Simulation summary

## N_O defect in amorphous InGaZnO4 with a low mass density of 5.53 g cm⁻³, E_F = E_C, with ½N2 and ½O2 as reference states
HSE06 hybrid DFT results
remark: a learned potential made the glass; not checked against measurements, and a related check on crystals missed
standard deviation of the defect formation energy across sites (q = +1): 0.49 eV
standard deviation of the defect formation energy across sites (q = -1): 0.19 eV

## cobalt disilicide (space group Fm-3m), 1/2[1-10](111) slip, short-spacing cut, adjacent atomic layers separated by 0.77 Å
r2SCAN meta-GGA results
remark: not checked against measurements; this method probably overstates the magnetism
γ_usf with in-plane atomic positions held fixed and relaxation along the plane normal: 3176 mJ/m²
fractional slip displacement at the energy maximum, relaxed only along the plane normal: 0.5
ideal shear strength (atoms relaxed only normal to the slip plane): 36.76 GPa